Simulation summary

r²SCAN ΔSCF on r²SCAN+rVV10 geometries gives an Al atom (bonded to 3 Cl, and to 3 N of the surface) of intact adsorbed AlCl3 on NH2-terminated AlN(0001) with NH3 replacing NH2 on one in four of the top Al atoms (surface coverage 1.00 nm⁻²) (remark: its lab check passed, but had no case like this; the slab has an unscreened polarization field) a final-state (screening) contribution to the Al 2p3/2 binding energy shift from the substrate line of 0.23 eV.